DFT results

| Compound | Space group | Theory | V/N [A^3/atom] |
|---|---|---|---|
| Y2C2Te | C2/m | r2SCAN+rVV10 | 19.7 |
| CdAlAsS | Pmn21 | r2SCAN | 23.8 |